Computed values

formula  space group  system  method  smallest nearest-neighbour separation between molybdenum atoms [Å]  minimum Mo–Al nearest-neighbor distance [Å]  smallest nearest-neighbour separation between aluminum atoms [Å]
Al8Mo3  C2/m, No. 12  randomly distributed Al vacancies, concentration 8% on the aluminum sublattice, 6.1 per 100 sites overall  DFT-PBEsol  2.46  2.50  2.55